{"compound": "InGaZnO4 (amorphous, low density, 4.75 g/cm³)", "system": "In atom (neighbours O at 2.11, 2.12, 2.14, 2.14 and 2.36 Å; nearest metal Ga at 3.03 Å; 5.39 Å from the defect) at an O vacancy holding one H (charge 0; as H on metal; the missing O was bonded to 1 In, 1 Ga and 1 Zn; nearest metals Zn at 1.7 Å, Ga at 1.9 Å, In at 2.8 Å, Ga at 3.2 Å and Zn at 3.7 Å)", "method": "LAK on r2SCAN geometries", "remark": "a learned potential made the glass; it may ionize in a larger cell; this form is never the stable one in HSE06", "Ns↑ − Ns↓ in the atom's PAW sphere [electrons]": 0.012, "p contribution to the atom's net spin in its projector augmented-wave (PAW) sphere [electrons]": 0.006, "spin-up minus spin-down d occupation in the atom's PAW sphere [electrons]": 0.001}